hexagonal Cd(10-10) on top of hexagonal InN(11-20) by r²SCAN+rVV10 (remark: this method failed a lab check: work of separation) => work of interfacial separation 1.57 J/m²
Si(110) with a ZrSi2 overlayer, with segregated Ge by r²SCAN with HSE06 band edges (remark: this method failed its lab check) => Schottky barrier Φn 0.48 eV, Schottky barrier Φp 0.64 eV
tetragonal BaSe3(001) on top of cubic SrTe(100) by r²SCAN+rVV10 => work of interfacial separation 0.35 J/m², closest atomic contact across the interface 2.99 Å, interface dipole 0.58 eV
WIr3 on AlSb(001) by r²SCAN with HSE06 band edges (remark: this method failed its lab check) => Schottky barrier Φn 0.97 eV, Schottky barrier Φp 0.60 eV
β-Ta2N(0001) on top of orthorhombic BaPd(010) by r²SCAN+rVV10 => work of interfacial separation 2.07 J/m², closest atomic contact across the interface 2.53 Å, work function difference (Ta2N minus BaPd) 2.75 eV
I-42d AgGaS2(110) on F-43m GaP(110) by r²SCAN+rVV10 with HSE06 band edges (remark: this method missed its lab check) => valence band offset (AgGaS2 relative to GaP) -0.36 eV, conduction band offset (AgGaS2 relative to GaP) -0.30 eV
monolayer HfS3 stacked on monolayer WSi2N4 by HSE06 with r²SCAN's spin-orbit shift => calculated energy gap of WSi2N4 2.730 eV, calculated energy gap of HfS3 1.937 eV
monoclinic TiO(20-1) on top of tetragonal LaOCl(001) by r²SCAN+rVV10 => closest atomic contact across the interface 2.71 Å, interface dipole -0.07 eV
Au(111) on a VB(111) substrate by r²SCAN+rVV10 => work of separation (WoS) 3.02 J/m², min(W_sep, 2γ_metal) 2.45 J/m², equilibrium wetting angle θeq 0 degrees, equilibrium interfacial distance d0 1.88 Å
hexagonal BaNiO3(10-10) covered by hexagonal Ti(10-10) by r²SCAN+rVV10 with HSE06 band edges (remark: this method failed a lab check: a barrier's change between two metals on one substrate) => Schottky barrier Φn 0.33 eV, Schottky barrier Φp 2.87 eV
interfacial tin impurity on germanium lattice sites, NiGe(010) on Ge(001), 2D concentration of 1.55×10¹⁴ atoms per cm² by DFT-HSE06 (remark: an idealized interface; the same calculation in r2SCAN failed its lab check) => substitutional impurity energy in the bulk of the germanium, referenced to the principal interfacial site 0.36 eV, substitutional impurity energy in the third atomic plane of germanium, referenced to the principal interface site 0.28 eV, substitutional impurity energy in the first atomic plane of germanium, referenced to the principal interfacial site 0.00 eV, energy for Ge-site substitution in the NiGe interior with respect to the main interfacial site 0.36 eV
Fm-3m BaF2(110) on monolayer HfS2 by r²SCAN+rVV10 (remark: an idealized interface; this method failed its lab check) => frozen-ion inverse interfacial capacitance 9.5 m²/F, clamped-ion equivalent oxide thickness change ΔEOT 3.3 Å
trigonal Ta2C(10-10) on top of chalcopyrite ZnSnSb2(101) by r²SCAN+rVV10 (remark: this method failed a lab check: work of separation) => work of interfacial separation 2.98 J/m²
Bi(0001) on a TiN(110) substrate by r²SCAN+rVV10 => work of separation (WoS) 1.11 J/m², min(W_sep, 2γ_metal) 0.62 J/m², equilibrium wetting angle θeq 0 degrees, equilibrium interfacial distance d0 2.64 Å
Ge(111) with a Sc3Si5 overlayer by r²SCAN with HSE06 band edges => Schottky barrier Φn 0.25 eV, Schottky barrier Φp 0.40 eV
monoclinic La2Si2O7(011) with a columbite CaNb2O6(110) overlayer by r²SCAN+rVV10 with HSE06 band edges => valence band offset (CaNb2O6 relative to La2Si2O7) -1.32 eV, conduction band offset (CaNb2O6 relative to La2Si2O7) -2.99 eV
amorphous TaN0.45O1.82/single-layer WS2 stack by dielectric-dependent PBE0 (remark: a learned potential made the glass; this method failed its lab check) => calculated electronic band gap of the insulating layer 4.175 eV
crystalline HfWC2 on amorphous HfSiO4 with 7 O/nm² between them by DFT-r2SCAN (remark: a learned potential made the glass; this method failed its lab check) => gate electrode EWF 4.613 eV
In(101) on an IrO2(101) substrate by r²SCAN+rVV10 => equilibrium interfacial distance d0 1.39 Å
AlGaSb2(110) with an Os overlayer by r²SCAN with HSE06 band edges (remark: this method failed a lab check: a barrier's change between two contacts on one III–V crystal; this method failed a lab check: a barrier's change between two nitrides or other such compounds on Si or Ge) => Schottky barrier Φn 0.15 eV, Schottky barrier Φp 0.69 eV
fcc Pt(110) on top of cubic AlP(110) by r²SCAN+rVV10 (remark: this method failed a lab check: work of separation) => work of interfacial separation 3.48 J/m²
amorphous HfO2 with a Nb overlayer by DFT-r2SCAN (remark: a learned potential made the glass; this method failed a lab check: effective work function on HfO₂) => gate electrode EWF 3.738 eV
LaYO3/PbSn0.25Zr0.75O3 heterostructure, coherently strained to (001)-oriented PbSn0.25Zr0.75O3 by a dielectric-dependent hybrid with spin–orbit coupling (remark: this method failed a lab check: barrier for electrons) => conduction band offset (PbSn0.25Zr0.75O3 relative to LaYO3) -2.578 eV
AlSb0.9375As0.0625/GaSb heterostructure, coherently strained to (001)-oriented GaSb by HSE06 with spin–orbit coupling => conduction band offset (GaSb relative to AlSb0.9375As0.0625) -0.419 eV, valence band offset (AlSb0.9375As0.0625 relative to GaSb) -0.493 eV, calculated energy gap of AlSb0.9375As0.0625 1.502 eV, calculated energy gap of GaSb 0.589 eV
tetragonal CuInS2(110) on top of cubic Ge(110) by r²SCAN+rVV10 => work of separation (WoS) 1.65 J/m², minimum atom–atom separation across the interface 2.35 Å, interface dipole 0.05 eV
AlGaN2(10-10) with a ZrGa2 overlayer by r²SCAN with HSE06 band edges (remark: this method failed its lab check) => Schottky barrier Φn 1.53 eV, Schottky barrier Φp 2.65 eV
trigonal HfSe2(0001) with a tetragonal AlInAs2(100) [zincblende (110)] overlayer by r²SCAN+rVV10 with HSE06 band edges => valence band offset (AlInAs2 relative to HfSe2) 0.44 eV, conduction band offset (AlInAs2 relative to HfSe2) 0.84 eV
tetragonal BaO2(001) on top of zinc-blende ZnTe(100) by r²SCAN+rVV10 => work of interfacial separation 0.44 J/m², closest atomic contact across the interface 2.07 Å, interface dipole -1.72 eV
4H-SiC(000-1) with a Eu overlayer by r²SCAN with HSE06 band edges (remark: this method failed its lab check) => Schottky barrier Φn 2.40 eV, Schottky barrier Φp 0.73 eV
AlN(000-1) with a RhAs overlayer by DFT-r2SCAN => interfacial energy σ 1.93 J/m²
Al3Sc(111) on a BaF2(111) substrate by r²SCAN+rVV10 (remark: this method failed a lab check: a work of adhesion's change between two substrates) => work of separation (WoS) 0.57 J/m², min(W_sep, 2γ_metal) 0.57 J/m², equilibrium wetting angle θeq 128 degrees
Pmn21 Ag3PS4(010) on Fd-3m Si(111) by r²SCAN+rVV10 => closest atomic contact across the interface 2.12 Å